DFT results

compound, case, functional, IP [eV]
BiSb3Te6, sheet, HSE06@PBE, 5.13